Calculated properties

compound; symmetry; system; functional; result
NbS2; P4_2/mnm, no. 136; (100)-oriented surface, film 12.0 angstroms in thickness; DFT (PBEsol); "mean distance to the nearest neighbour 2.367 Å; distance between the film's outermost nuclei 11.67 Å; shortest distance between two atoms 2.303 Å"
SnGeSTe; R3m, no. 160; (11-20)-oriented surface, film 4.1 angstroms in thickness; DFT (PBEsol); "mean distance to the nearest neighbour 2.558 Å; distance between the film's outermost nuclei 2.036 Å; shortest distance between two atoms 2.407 Å"
MnCo2Au; Pmm2, no. 25; (110)-oriented surface, film 4.3 angstroms in thickness; DFT (PBE); "mean distance to the nearest neighbour 2.419 Å; distance between the film's outermost nuclei 2.280 Å; shortest distance between two atoms 2.243 Å"
hcp Zn; P63/mmc; (10-10) surface, 11.5 Å film; DFT (PBE); "mean distance to the nearest neighbour 2.656 Å; distance between the film's outermost nuclei 9.708 Å; shortest distance between two atoms 2.656 Å"
In; I4/mmm; (100) surface, 5.0 Å film; DFT (PBEsol); "mean distance to the nearest neighbour 3.276 Å; distance between the film's outermost nuclei 3.361 Å"
GaAl4As5; I-4, no. 82; (100)-oriented surface, film 9.0 angstroms in thickness; DFT (PBEsol); "mean distance to the nearest neighbour 2.491 Å; distance between the film's outermost nuclei 7.915 Å; shortest distance between two atoms 2.443 Å"
Ru; -; (111)-oriented film, about 11 Å thick, with cobalt in place of the outermost ruthenium; DFT (PBEsol); "mean distance to the nearest neighbour 2.542 Å; height between the outermost atoms 8.315 Å; distance from a replaced site to the nearest atom of the rest of the film 2.512 Å"
vacancy-ordered double perovskite Cs2TeI6; -; (111)-oriented surface, film 6.7 angstroms in thickness; DFT (PBEsol); "mean distance to the nearest neighbour 3.145 Å; distance between the film's outermost nuclei 3.392 Å; shortest distance between two atoms 2.938 Å"
SnO2; P3_221, no. 154; (0001)-oriented surface, film 14.6 angstroms in thickness; DFT (r2SCAN); "mean distance to the nearest neighbour 1.939 Å; distance between the film's outermost nuclei 12.21 Å; shortest distance between two atoms 1.915 Å"
WS3; P4/ncc, no. 130; freestanding sheet, number of layers: 2; r²SCAN+D3(BJ); "mean distance to the nearest neighbour 2.192 Å; height between the outermost atoms 11.26 Å; mean spacing of the layers 5.760 Å"
AgCuAs2S2; Pmn21; (100) surface, 3.9 Å film; DFT (PBE); "mean distance to the nearest neighbour 2.270 Å; distance between the film's outermost nuclei 2.469 Å; shortest distance between two atoms 2.205 Å"
MnP-type NiSi; Pnma, no. 62; (100)-oriented surface, film 7.7 angstroms in thickness; DFT (PBEsol); "mean distance to the nearest neighbour 2.263 Å; distance between the film's outermost nuclei 6.727 Å; shortest distance between two atoms 2.228 Å"
In2Ga4Se3S3; Cm; sheet, 1 layer; r²SCAN+D3(BJ); "mean distance to the nearest neighbour 2.406 Å; height between the outermost atoms 5.085 Å; lattice constant a 3.742 Å; lattice constant b 19.52 Å"
AgCu2AuSn2; I4mm, no. 107; (100)-oriented surface, film 6.2 angstroms in thickness; DFT (PBEsol); "mean distance to the nearest neighbour 2.633 Å; distance between the film's outermost nuclei 4.149 Å; shortest distance between two atoms 2.575 Å"
Au3In; Pmmn; (100) surface, 4.7 Å film; DFT (PBEsol); "mean distance to the nearest neighbour 2.903 Å; distance between the film's outermost nuclei 2.576 Å; shortest distance between two atoms 2.867 Å"
NbSe2; P6_3/mmc, no. 194; freestanding sheet, number of layers: 2; PBE+D3(BJ); "mean distance to the nearest neighbour 2.595 Å; height between the outermost atoms 9.505 Å; mean spacing of the layers 6.127 Å"